the gas-phase dissociation YCl3(NMe3)⁺ (in loosely held pieces) → YCl3 + NMe3⁺
functional: ωB97M-V//ωB97X-D3(BJ)
remark: not checked against measurements
E_diss at 0 K: 0.48 eV

the gas-phase dissociation ZrF3(NMe2)⁺ → ZrF3 + NMe2⁺ (rearranged)
functional: ωB97M-V//ωB97X-D3(BJ)
remark: not checked against measurements
E_diss at 0 K: 1.15 eV